According to rev-vdW-DF2, Ag substituting for Cd in PbCdSSe [P3m1] (1 in 9) has a cell length a of 4.059 Å, a length of lattice vector c of 6.967 Å, a ⟨d<sub>NN</sub>⟩ (dopant site, 6-fold coordination) of 2.830 Å and a volume change per atom of -0.811 %. At the DFT (PBE) level, a S-for-As substitution (next to 1 Ga and 3 In) in trigonal ordered In<sub>0.5</sub>Ga<sub>0.5</sub>As [P3m1] (1 in 18) shows a cell length a of 4.225 Å, a length of lattice vector c of 6.915 Å, a ⟨d<sub>NN</sub>⟩ (dopant site, 4-fold coordination) of 2.620 Å and a volume change per atom of 0.018 %. According to DFT (PBE), a F-for-O substitution in cubic Ag<sub>2</sub>O [Pn-3m] (1 in 8) has a cell length a of 4.865 Å, a ⟨d<sub>NN</sub>⟩ (dopant site, 4-fold coordination) of 2.261 Å and a volume change per atom of 3.317 %. At the DFT (PBEsol) level, tetragonal SnSrP [P4/nmm] shows a cell length a of 4.324 Å, a length of lattice vector c of 8.891 Å, a calculated density of 4.741 g cm⁻³, a mean distance to the closest neighbouring atom of 2.645 Å and a minimum atomic pair distance r<sub>min</sub> of 2.459 Å. In experiments on it, a = 4.345, c = 8.942 Å (NbCrN type). According to PBE+D3(BJ), a Ge-for-Ga substitution in hexagonal GaInSeTe [P-6m2] (under -0.5% of biaxial strain in the (0001) plane (on the ordered crystal's own axes), 1 in 8) has a cell length a of 4.024 Å, a length of lattice vector c of 16.76 Å, a ⟨d<sub>NN</sub>⟩ (dopant site, 4-fold coordination) of 2.595 Å and a volume change per atom of 0.114 %. At the DFT (PBE) level, tetragonal HfCaO<sub>2</sub>Te [I4mm] shows a cell length a of 3.786 Å, a length of lattice vector c of 12.49 Å, a calculated density of 7.016 g cm⁻³, a mean distance to the closest neighbouring atom of 2.375 Å and a minimum atomic pair distance r<sub>min</sub> of 2.081 Å. At the PBE+D3(BJ) level, a Bi-for-Hf substitution in trigonal ordered Hf<sub>0.5</sub>Ti<sub>0.5</sub>Te<sub>2</sub> [P-3m1] (1 in 4) shows a cell length a of 3.872 Å, a length of lattice vector c of 12.87 Å, a ⟨d<sub>NN</sub>⟩ (dopant site, 6-fold coordination) of 3.020 Å and a volume change per atom of 3.849 %. According to DFT (PBEsol), a Zr-for-Sc substitution (site 2 of 2) in tetragonal InSc<sub>2</sub>YN<sub>4</sub> [P4mm] (under -0.75% of biaxial strain in the (001) plane, 12.5% Zr) has a cell length a of 3.240 Å, a length of lattice vector c of 9.395 Å, a ⟨d<sub>NN</sub>⟩ (dopant site, 6-fold coordination) of 2.242 Å and a volume change per atom of 0.348 %. According to rev-vdW-DF2, a Bi-for-Ti substitution in 1T-TiS<sub>2</sub> (under +1% of biaxial strain in the (0001) plane, 1 in 9) has a cell length a of 3.417 Å, a length of lattice vector c of 5.711 Å, a ⟨d<sub>NN</sub>⟩ (dopant site, 6-fold coordination) of 2.659 Å and a volume change per atom of 1.521 %. At the DFT (r2SCAN) level, monoclinic AlSc<sub>2</sub>YN<sub>4</sub> [P2/m] shows a cell length a of 5.542 Å, a length of lattice vector b of 3.198 Å and a length of lattice vector c of 5.574 Å. According to DFT (PBEsol), an In-for-Sn substitution (site 2 of 2) in orthorhombic ordered Sn<sub>0.75</sub>Ge<sub>0.25</sub>O<sub>2</sub> [Immm] (1 in 6) has a cell length a of 6.288 Å, a length of lattice vector b of 6.647 Å, a length of lattice vector c of 6.707 Å, a ⟨d<sub>NN</sub>⟩ (dopant site, 6-fold coordination) of 2.127 Å and a volume change per atom of 1.460 %. At the PBE+D3(BJ) level, a N-for-S substitution in CdI2-type HfS<sub>2</sub> (under +3% of biaxial strain in the (0001) plane, 16.7% N) shows a cell length a of 3.706 Å, a length of lattice vector c of 5.361 Å, a ⟨d<sub>NN</sub>⟩ (dopant site, 3-fold coordination) of 2.053 Å and a volume change per atom of -5.714 %. At the r2SCAN+D3(BJ) level, a Sb-for-S substitution (next to 3 W) in hexagonal WTaS<sub>4</sub> [P-6m2] (6.25% Sb) shows a cell length a of 3.263 Å, a length of lattice vector c of 12.43 Å, a ⟨d<sub>NN</sub>⟩ (dopant site, 3-fold coordination) of 2.771 Å and a volume change per atom of 2.217 %. According to DFT (r2SCAN), rhombohedral ordered Zr<sub>0.5</sub>Ti<sub>0.5</sub>N [R-3m] has a cell length a of 3.132 Å and a length of lattice vector c of 15.28 Å. According to DFT (PBEsol), Ge substituting for Pb in Ti4HgPbC2 [P-6m2] (1 in 4) has a cell length a of 3.120 Å, a length of lattice vector c of 13.77 Å, a ⟨d<sub>NN</sub>⟩ (dopant site, 12-fold coordination) of 3.020 Å and a volume change per atom of -1.802 %. According to r2SCAN+D3(BJ), hexagonal MoTaSe<sub>4</sub> [P-6m2] has a cell length a of 3.379 Å and a length of lattice vector c of 12.94 Å.